Computed values

compound & symmetry & system & theory & result \\
\hline
Hf3NbO8 & Pmm2 & - & DFT-PBE & first-shell Nb bond distance (max.) 2.042 Å \\
NbW$_2$MoSe$_8$ & Imm2 & under 4.5 GPa pressure & PBE+D3(BJ) & first-shell Nb bond distance (max.) 2.547 Å; volume change -6.562 % \\
Y$_3$NbO$_7$ & Cmmm & under 5 GPa pressure & DFT-r2SCAN & first-shell Nb bond distance (max.) 1.980 Å; volume change -2.909 % \\
NbWMo$_2$ & Cmm2 & +3% [100] uniaxial strain & DFT-PBE & first-shell Nb bond distance (max.) 3.288 Å; average transverse strain -0.770 % \\
ordered NbW$_{0.5}$Mo$_{0.5}$ & Pmm2 & biaxially strained by -1% in the (001) plane & DFT-PBE & first-shell Nb bond distance (max.) 3.285 Å; relative change in the (001) interplanar spacing 1.119 % \\
Nb$_3$CrN$_4$ & Imm2 & biaxially strained by -1% in the (010) plane & DFT-PBEsol & first-shell Nb bond distance (max.) 2.238 Å; relative change in the (010) interplanar spacing 0.424 % \\
NbO2 & C2/m & +1.5% biaxial strain in the (001) plane & DFT-PBE & first-shell Nb bond distance (max.) 2.582 Å; relative change in the (001) interplanar spacing -1.064 % \\
ordered Ta$_{0.75}$Nb$_{0.25}$C & Cmmm & - & DFT-PBEsol & first-shell Nb bond distance (max.) 2.231 Å \\
NbTi$_3$O$_8$ & C2/m & biaxially strained by +2.4% in the (001) plane & DFT-PBEsol & first-shell Nb bond distance (max.) 2.007 Å; relative change in the (001) interplanar spacing -3.071 % \\
VNbO$_4$ & P2$_1$ & +3% [100] uniaxial strain & DFT-PBEsol & first-shell Nb bond distance (max.) 2.001 Å; average transverse strain -1.101 % \\
NbPtS4 & P2/m & at 1 GPa & PBE+D3(BJ) & first-shell Nb bond distance (max.) 2.482 Å; volume change -2.353 % \\
ordered Ta$_{0.8}$Nb$_{0.2}$N & Amm2 & biaxially strained by -1% in the (001) plane & DFT-PBEsol & first-shell Nb bond distance (max.) 2.230 Å; relative change in the (001) interplanar spacing 0.579 % \\
fergusonite LaNbO$_4$ & C2/c & biaxially strained by -1% in the (010) plane & DFT-PBEsol & first-shell Nb bond distance (max.) 1.924 Å; relative change in the (010) interplanar spacing 0.949 % \\
TiNbO4 & Pmma & -2.25% uniaxial strain along [010] & DFT-r2SCAN & first-shell Nb bond distance (max.) 2.082 Å; average transverse strain 0.942 % \\
K$_6$TaNbSe$_{16}$ & C2 & biaxially strained by -1% in the (001) plane & DFT-PBE & first-shell Nb bond distance (max.) 2.674 Å; relative change in the (001) interplanar spacing 1.122 % \\
Zr$_4$Nb$_2$CN$_5$ & Pm & biaxially strained by -2% in the (100) plane & DFT-PBEsol & first-shell Nb bond distance (max.) 2.324 Å; relative change in the (100) interplanar spacing 1.716 % \\
Ti$_2$ZrNbGe$_2$Si$_6$ & C222 & - & DFT-PBEsol & first-shell Nb bond distance (max.) 2.789 Å \\
ordered Ta$_{0.25}$Nb$_{0.75}$C & Pmmm & - & DFT-r2SCAN & first-shell Nb bond distance (max.) 2.255 Å \\
La2TaNbO8 & P2 & +0.5% uniaxial strain along [001] & DFT-PBEsol & first-shell Nb bond distance (max.) 2.234 Å; average transverse strain -0.168 % \\
Hf2ZrNbO8 & Pmm2 & +0.75% biaxial strain in the (001) plane & DFT-PBE & first-shell Nb bond distance (max.) 2.054 Å; relative change in the (001) interplanar spacing -0.329 % \\
NbV$_2$In & Ama2 & biaxially strained by +0.75% in the (001) plane & DFT-PBE & first-shell Nb bond distance (max.) 3.117 Å; relative change in the (001) interplanar spacing -0.900 % \\
Nb$_2$P$_5$ & Pnma & biaxially strained by +0.5% in the (001) plane & DFT-PBE & first-shell Nb bond distance (max.) 3.012 Å; relative change in the (001) interplanar spacing -0.238 % \\
TiNb$_3$Ru$_4$ & Cmmm & -2% [100] uniaxial strain & DFT-PBE & first-shell Nb bond distance (max.) 3.287 Å; average transverse strain 0.826 % \\
Pb$_3$HfNb$_2$O$_9$ & Cmmm & biaxially strained by -1% in the (001) plane & DFT-r2SCAN & first-shell Nb bond distance (max.) 2.053 Å; relative change in the (001) interplanar spacing 0.673 % \\
Hf2NbTi5Si8 & Pmm2 & -1.2% biaxial strain in the (010) plane & DFT-r2SCAN & first-shell Nb bond distance (max.) 2.871 Å; relative change in the (010) interplanar spacing 1.241 % \\
TaNbAsP & Imm2 & - & DFT-PBEsol & first-shell Nb bond distance (max.) 2.585 Å \\
NbMo$_3$S$_8$ & Imm2 & -2.4% [100] uniaxial strain & PBE+D3(BJ) & first-shell Nb bond distance (max.) 2.448 Å; average transverse strain 0.411 % \\
Ta5NbV2C8 & P2/m & +0.5% uniaxial strain along [100] & DFT-r2SCAN & first-shell Nb bond distance (max.) 2.219 Å; average transverse strain -0.107 % \\
NbW$_6$ & C2/m & biaxially strained by +3% in the (001) plane & DFT-PBE & first-shell Nb bond distance (max.) 2.864 Å; relative change in the (001) interplanar spacing -2.260 % \\
TiNbMoSi$_6$ & P2 & biaxially strained by +2.4% in the (001) plane & DFT-PBEsol & first-shell Nb bond distance (max.) 2.788 Å; relative change in the (001) interplanar spacing -0.926 % \\
ScNbO4 & Cmmm & - & DFT-r2SCAN & first-shell Nb bond distance (max.) 2.021 Å \\
ordered Ta$_{0.2}$Nb$_{0.8}$N & Cm & biaxially strained by -1.5% in the (001) plane & DFT-r2SCAN & first-shell Nb bond distance (max.) 2.259 Å; relative change in the (001) interplanar spacing 0.952 % \\